| compound | symmetry | functional | enthalpy of formation [eV atom⁻¹] |
|---|---|---|---|
| trigonal Mo$_{2}$Sb$_{3}$P$_{2}$ | P3m1, #156 | r²SCAN+rVV10 | -0.27 |
| monoclinic Sr$_{2}$TeO$_{5}$ | C2/c, #15 | r2SCAN | -2.28 |
| triclinic HoCdMnScO$_{6}$ | P$\bar{1}$, #2 | r²SCAN+U | -2.85 |
| C2MnMo2Ta | Pc, monoclinic | r2SCAN | -0.21 |